First-principles data

ωB97M-V//ωB97X-D3(BJ) gives the precursor complex for the gas-phase RhCl(CO)2 + SiF2 → Rh(SiClF2)(CO)2 insertion (in the singlet electronic state) (remark: not checked against measurements) a relative enthalpy ΔH at 298 K (isolated reactants taken as zero) of -151.6 kJ/mol. r2SCAN gives an interstitial H atom in Si2N2O (Cmc21, orthorhombic) (in the lowest-energy configuration along its migration path) (remark: a rival form or path lies close; not checked against measurements) a minimum principal component of the elastic dipole tensor, charge state +1, Fermi level at the valence band maximum (positive for expansion) of -4.9 eV, a second-largest principal value of the elastic dipole tensor P_ij at q = +1 with the Fermi level at the valence band edge (positive sign for expansion) of -3.3 eV and a P_max(q = +1, E_F = E_VBM), largest eigenvalue of the elastic dipole tensor (positive = expansion) of -2.3 eV. LAK on r2SCAN geometries gives an In atom (bonded to 6 O; 2.70 Å from the defect) at interstitial H (charge -1; as H on metal; nearest metals Ga at 1.6 Å, Zn at 2.0 Å, In at 2.7 Å, Zn at 3.0 Å and Zn at 3.3 Å) in amorphous InGaZnO_x (In/Ga/Zn molar ratio 4/2/3) (remark: such values missed their lab check, which had only other elements; a learned potential made the glass; usually not the lowest form at this charge) an indium-115 quadrupolar coupling C_Q of 226 MHz. HSE06 predicts that an Al interstitial in 2H-AlN (charge +2, spin 1/2, about C3v symmetry, nucleus: Al with 3 N at 1.83 Å and 6 Al at 2.41 Å, part of the defect and with the most spin) (remark: this charge is never the stable one; the isotropic part lacks core polarization) has an a_iso(²⁷Al) of 1030 MHz and a ²⁷Al anisotropic hyperfine constant b (A∥ = a + 2b) of 48.5 MHz. r2SCAN+rVV10 predicts that the etch step (*O)Si(OH)3 + H2O(g) → *OH + Si(OH)4(g) (H2O breaking the last Si-O back bond, with a neighbouring group of the surface as the proton's relay; once the site has reacted with 2 H2O) on a-SiO2 surface with OH coverage of 4.1 nm⁻² (four-coordinate Si site, Si-O = 1.62/1.63/1.63/1.63 Å in the initial state, 1.63 Å bond dissociates, 1.45 nm² periodic cell) (remark: one patch of a glass that a learned potential made; one site of one small amorphous model; the surface is metastable, as it has a lower form) has a post-reaction outward dipole of the simulation cell minus that of the pre-reaction surface (any gas-phase product excluded) of -0.08 e Å. r2SCAN-D4/SMD//B3LYP-D4 gives the H2PO4⁻-assisted Si–O hydrolysis step in the aqueous etching of SiO2 (modeled by the Si(OSiH3)2(OH)-OSiH3 cluster) (with 3 extra explicit water molecules and 1 M etchant, via an associative route) (remark: this method missed its lab check) a complexation free energy at 25 °C (reactant complex minus separated reactants) of 10.3 kJ/mol, a Gibbs free energy change at 25 °C from the separated reactants to transition state 1 (Si-O bond-forming step) of 58.5 kJ/mol, a free-energy difference at 25 °C (first intermediate, an adduct, minus separated reactants) of 51.7 kJ/mol, a Gibbs energy ΔG of transition state 2 (transfer of hydrogen) relative to the infinitely separated reactants at 25 °C of 46.3 kJ/mol, a ΔG(IM2) relative to isolated reactants (adduct, T = 25 °C) of 42.5 kJ/mol and a Gibbs free energy of the third intermediate (adduct) relative to the separated reactants at 25 °C of 53.7 kJ/mol. HSE06 ΔSCF on r2SCAN+rVV10 geometries gives a surface Hf atom (bonded to 6 O, and to O of the adsorbate; 1.3 Å below the adsorbate-free surface's top heavy atom; one of 2 alike) beside intact adsorbed hexafluoroacetylacetone (enol) on pristine monoclinic HfO2(-111) (adsorbate coverage of 0.76 per nm²) (remark: its lab check passed, but had no case like this; its calibration, in a metal, may not carry over; at best metastable, as a reacted form is lower; less sure for a transition metal in a compound) a Hf 4f7/2 core-electron binding energy (CEBE) from the adsorbate-free substrate's vacuum level on a scale anchored to one measured line of 21.48 eV. transition-state theory with Eckart tunneling on r2SCAN-D4//ωB97X-D3(BJ) gives the gas-phase oxidative addition RuCl2(CO)2 + Si2H6 → Ru(SiH3)2Cl2(CO)2 (remark: the same calculation in ωB97M-V missed its lab check on rates; needs a change of spin, so may be far slower; may be far slower at low pressure; a path in another spin may be far faster) a log10(k_∞/cm³ molecule⁻¹ s⁻¹) at 100 °C on the triplet surface of -24.2, a log10(k_∞/cm³ molecule⁻¹ s⁻¹) at 200 °C on the triplet surface of -22.1, a log10(k_∞/cm³ molecule⁻¹ s⁻¹) at 300 °C on the triplet surface of -20.6 and a log10(k_∞/cm³ molecule⁻¹ s⁻¹) at 400 °C on the triplet surface of -19.6. HSE06 on r2SCAN geometries predicts that an O atom (neighbours Ga at 1.83 Å (which has 3 O), Ga at 1.86 Å (4 O), Zn at 1.94 Å (4 O); 3.04 Å from the defect) at an O vacancy (charge +1; the missing O was bonded to 3 Ga; nearest metals Ga at 1.9 Å, Ga at 1.9 Å, Ga at 2.1 Å, Ga at 3.5 Å and Ga at 3.6 Å) in amorphous InGaZnO_x (In/Ga/Zn molar ratio 1/3/2) (remark: not checked against measurements; a learned potential made the glass; this form is never the stable one in HSE06) has an isotropic component of the ¹⁷O hyperfine tensor of -59.4 MHz, a principal ¹⁷O HFCC (smallest in magnitude) of -48.4 MHz, a ¹⁷O hyperfine principal value (intermediate in magnitude) of -49.5 MHz and a largest-magnitude principal component of the oxygen-17 hyperfine interaction of -80.4 MHz. ωB97X-D3(BJ) predicts that gaseous GeH2Et⁺ (singlet, cation of: ethyldihydridogermanium) has a zero-point energy correction of 2.181 eV. r2SCAN gives w-Al0.75Sc0.25N:Gd with Gd at 4.17% of cation sites (cell and ions relaxed to zero stress, one Al34Sc12Gd2N48 SQS cell, single ferroelectric domain) (remark: not checked against measurements) a second-order elastic constant C11 of 311 GPa, a second-order elastic constant C12 of 142 GPa, a second-order elastic constant C13 of 125 GPa, a second-order elastic constant C33 of 245 GPa and a second-order elastic constant C44 of 99 GPa. scalar-relativistic r2SCAN gives an isolated pair of neutral Sn and Os atoms (lowest electronic state found, the interaction energy over the bare nuclei's repulsion) (remark: not checked against measurements; lacks spin-orbit coupling, which matters here) an interatomic screening function at 1.8 Å separation of 0.000208, an interatomic screening function at 2 Å separation of -7.51e-06 and an interatomic screening function at 2.2 Å separation of -0.000108. PBEsol + defect scattering theory predicts that Nb incorporated on the Si sublattice in NiSi (Pnma, orthorhombic) (remark: not checked against measurements) has a direction-averaged residual resistivity per atomic percent in the dilute limit of 35.4 μΩ cm per at.%. PBE0-D3(BJ) gives the gas-phase reaction SiF4(thf) → SiF4 + THF (thf: tetrahydrofuran) a reactant Si-O distance to the leaving group of 2.243 Å, a total WMBO to the leaving ligand of 0.21, a relaxed bond stiffness (inverse compliance) of the bond being cleaved of 6 N/m, a Bader charge of the leaving ligand in the reactant of 0.05 e and a D_e (frozen fragment geometries) of 73 kJ/mol. RPBE on rescaled PBEsol geometries predicts that cleavage through a sheet of Be on Co sites in the (0001) plane of Co (P63/mmc) (4.78 Be per nm² or 1 per 4 primitive cells of the plane, neutral cell, cut between atomic planes 1.98 Å apart) (remark: the same calculation in PBEsol missed its lab check) has a segregation energy per Be atom from the bulk to the relaxed fracture surface (negative for an embrittler) of -0.08 eV and a relative change in relaxed W_sep vs. the pure crystal of -1.5 %. r2SCAN predicts that w-AlN:Dy with Dy at 16.7% of cation sites (zero pressure, single Al40Dy8N48 SQS realization, lowest switching path found with all atoms free to move independently, 48 f.u.) (remark: not checked against measurements) has a polarisation switching barrier of 62.9 meV per formula unit. PBE0-D3(BJ)/SMD//B3LYP-D4 gives Si–H oxidation in Si(SiH3)2F–H (Si cluster model) by H2O2(aq) (with 3 extra water molecules treated explicitly, 1 mol L⁻¹ etchant, oxidation via a multistep mechanism) (remark: this method missed its lab check) a ΔG‡ at 25 °C (maximum rise in G from the reactants or any prior minimum) of 93.0 kJ/mol and a base-10 logarithm of the per-bond Eyring rate in s⁻¹ at 25 °C and an etchant concentration of 1 mol L⁻¹ of -3.5. HSE06 predicts that oxygen vacancy in amorphous mixed In–Ga oxide, metal ratio In:Ga = 3:1 (E_F at the CBM, referenced to ½O2) (remark: a learned potential made the glass; not checked against measurements) has a standard deviation over samples of the lowest formation energy among all sites, charge +2 of 0.24 eV and a standard deviation over samples of the lowest formation energy among all sites, charge 0 of 0.12 eV. PW6B95-D3(BJ)//ωB97X-D3(BJ) predicts that the abstraction reaction Al(C2H5)3 + CH3 → Al(CH3CH)(C2H5)2 + CH4 in the gas phase (remark: the same calculation in ωB97M-V missed its lab check on activation energies) has an activation enthalpy ΔH‡ at 298 K for the doublet pathway from isolated reactants of 25.0 kJ/mol. RPBE//r2SCAN+rVV10 predicts that the reaction Hf(NMe2)4 → Hf(NMe2)3* + NMe2* (dissociative adsorption) on bare W(110) (1.13 nm² cell) (remark: not checked against measurements) has an E_ads before reaction (negative = bound) of -0.20 eV, a reaction energy ΔE, separated reactants → product of 0.19 eV and a ΔE_rxn from the separated reactants to the product, at the most favourable site found of -0.40 eV. r2SCAN + Landauer transport predicts that Zn substituting for Si at the (011) twin boundary in C54 TiSi2 (0.88 solute atoms per square nanometre, a-axis shortest, c-axis longest) (remark: this method missed its lab check on pure metals' clean boundaries; may not be converged) has a RA_doped − RA_clean of 0.144 fΩ m², a specific resistance of 0.971 fΩ m², a mean probability of electron backscattering at the interface of 37.3 % and a conductance per area from the Landauer formula of 0.3837 ×10¹⁵ S/m². r2SCAN+rVV10//rev-vdW-DF2 gives the reaction step Ta(NH2)Cl4(ad) → Ta(HCl)(NH)Cl3(ad) over ε-TaN(10-11) with nitrogen termination (remark: the same calculation in rev-vdW-DF2 missed its lab check; a bond is so stretched that an adsorbate may be little more than its pieces; the barrier may be far too high, as the path may not begin at the reactant's lowest pose) an E_TS − E_IS, with the adsorbed reactant as initial state of 1.78 eV. harmonic transition-state theory on optB88-vdW//rev-vdW-DF2 predicts that the surface reaction CH3CCHCCH2(ads) → CH2CCHCCH2(ads) + H(ads) on ScSi(010) with mixed Sc/Si termination (c < a < b) (remark: the same calculation in rev-vdW-DF2 missed its lab check on barriers) has a log10 of the rate constant of the forward reaction in s⁻¹ at 200 °C of 3.1, a log10 of the rate constant of the forward reaction in s⁻¹ at 300 °C of 4.8, a log10 of the rate constant of the forward reaction in s⁻¹ at 400 °C of 6.0 and a log10 of the reverse rate constant in s⁻¹ at 300 °C, per site at unit coverages of 3.6. r2SCAN-D4//ωB97X-D3(BJ) gives the electron-induced dipolar dissociation of gaseous C2F4 into F⁻ and C2F3⁺ (parent molecule: tetrafluoroethylene) (remark: not checked against measurements; a ground state's spin is unsure) an E_th (thermochemical, 0 K) of 11.72 eV. PBEsol + Landauer transport predicts that Ta at the Σ11 (113)[1-10] symmetric tilt grain boundary in bcc Mo (substituting for Mo, 1.01 solute atoms per nm²) (remark: the same calculation in r2SCAN missed its lab check on pure metals' clean boundaries; may not be converged) has a RA_doped − RA_clean of -0.008 fΩ m², a specific resistance of 0.808 fΩ m², a mean probability of electron backscattering at the interface of 50.5 % and a conductance per area from the Landauer formula of 0.6242 ×10¹⁵ S/m². r2SCAN with half a core hole gives an O atom (neighbours In at 2.16 Å (which has 5 O), In at 2.16 Å (5 O), In at 2.23 Å (5 O), In at 2.28 Å (5 O); 2.29 Å from the defect) at an O vacancy (charge +2; the missing O was bonded to 4 In; nearest metals In at 2.2 Å, In at 2.4 Å, In at 2.4 Å, In at 2.7 Å and In at 4.0 Å) in amorphous In2O3 (1 eV broadening applied, energy calibrant: measured ZnO peak) (remark: such values missed their lab check; a learned potential made the glass) an oxygen K-edge photoabsorption onset (defined by σ reaching 0.25 Mb) of 531.43 eV, a center of mass of the O K-edge XAS spectrum between 528 and 548 eV of 538.32 eV, an O K-edge NEXAFS peak position (1st of 2) of 533.8 eV and an O K-edge absorption peak energy (2nd of 2 peaks) of 539.0 eV. CCSD(T)//ωB97X-D3(BJ) gives the gas-phase dissociation ZrEtCl2 → ZrEtCl + Cl (remark: not checked against measurements; a ground state's spin is unsure) a ΔE_diss(0 K) of 5.40 eV. PBEsol (partly with r2SCAN force constants) + T-matrix and Boltzmann transport predicts that an interstitial W atom in ZB GaAs (uncharged) (remark: the same calculation in r2SCAN missed its lab check; from a small supercell, whose images affect the defect strongly; the force constants are rough) has a n_defect for a 10% reduction in κ_L at 300 K of 3e+18 cm^-3 and a n_defect for a 50% reduction in κ_L at 300 K of 5.8e+19 cm^-3. r2SCAN+rVV10 predicts that an Hf(0001) substrate with a pseudomorphic Ti coating (θ = 2 ML) (remark: the slab's magnetism may be an artefact) has a WF of 3.84 eV, a closest film–substrate contact to Hf, first film layer of 3.03 Å, an abs(μ_spin) per atom (Hirshfeld, top layer) of 1.36 μ_B and a d-band center (ε_d) of the topmost layer relative to E_F of 1.04 eV. optB86b-vdW gives an antiparallel bilayer of CdI2-type PbCl2 on InSe midway between AbbA BaC and AbbA CbA stacking (atomic planes listed from the bottom, A/B/C for anions, layers strained to share one in-plane unit cell) (remark: not checked against measurements; sensitive to the choice of valence shells) a sliding energy relative to the AbbA BaC registry of 18.34 meV per unit cell and a vdW gap d_vdW (atomic plane to atomic plane) of 3.101 Å. LAK on r2SCAN geometries predicts that an O atom (bonded to 3 In and 1 Ga at 2.09 to 2.27 Å) in amorphous In-Ga-Zn oxide (In:Ga:Zn = 4:1:1) (defect-free, quenched sample 2) (remark: such values missed their lab check; a learned potential made the glass) has a ¹⁷O quadrupole coupling C_Q (eQV_zz/h) of -3.44 MHz. LC-ωPBE-D3(BJ)/SMD//B3LYP-D4 predicts that the aqueous cleavage of the Ga-O bond of Ga(OH)2(H2O)-OIn(OH)2(H2O) (a cluster model of an oxide of In, Ga, Zn or Sn, such as IGZO or ITO) by HF2⁻ (3 added explicit waters, c(etchant) = 1 mol/L, via initial addition of the new group to the metal) (remark: this method missed its lab check; rough, as its top isn't a saddle; the metal has fewer neighbors than in many solids, so may react far more easily than its film; the metal may hold too few waters; ωB97M-V's barriers on metals are below measured ones; forms with a further bridge, which can be much lower, were left out) has a ΔG‡ at 25 °C (maximum rise in G from the reactants or any prior minimum) of 15.7 kJ/mol and a base-10 logarithm of the per-bond Eyring rate in s⁻¹ at 25 °C and an etchant concentration of 1 mol L⁻¹ of 10.0.